Calculated properties

| Compound | Symmetry | Theory | Enthalpy of formation [eV/atom] |
|---|---|---|---|
| BaO2F3 | P-1 | r2SCAN+rVV10 | -2.1 |
| intermetallic NbMo3Fe8 | P3m1 | r2SCAN | 0.1 |
| Mg4Rh2GeSi | P-6m2 | r2SCAN | -0.5 |
| PuTe2O6 | P21/c | r2SCAN | -1.9 |
| intermetallic MoCoNi2 | I-4m2 | r2SCAN | 0.0 |
| intermetallic Mg2PdZn | P4/mmm | r2SCAN | -0.4 |
| AuGeTe | P3m1 | r2SCAN | 0.0 |
| Gd3LiSiS7 | P63 | r2SCAN | -1.9 |
| ZrGeTeSe3 | Cmc21 | r2SCAN+rVV10 | -0.8 |
| C4H7N3O3 | P21/c | r2SCAN+rVV10 | -0.2 |
| K2LiIrF6 (potassium lithium iridium fluoride) | Fm-3m | r2SCAN | -2.6 |
| BaInN (barium indium nitride) | C2/m | r2SCAN+rVV10 | -0.6 |
| Pd4Pt4Sn | I4/mmm | r2SCAN | -0.2 |
| Ba2InWO6 (barium indium tungsten oxide) | I4/mmm | r2SCAN+U | -2.6 |
| intermetallic V2W6Mo | P-3m1 | r2SCAN | -0.1 |
| La2YCuTe5 (lanthanum yttrium copper telluride) | Cmc21 | r2SCAN+rVV10 | -1.5 |